trigonal S7 Se1 Ta1 W3 (space group No. 156) (+1.5% (0001) biaxial strain) was studied in PBE+D3(BJ), where its lattice constant a equals 3.254 Å, its lattice constant c equals 24.21 Å, its density equals 7.751 g/cm³, its mean distance to the nearest neighbour equals 2.443 Å, its shortest distance from W to its first shell of neighbours equals 2.419 Å and its longest distance from W to its first shell of neighbours equals 2.538 Å.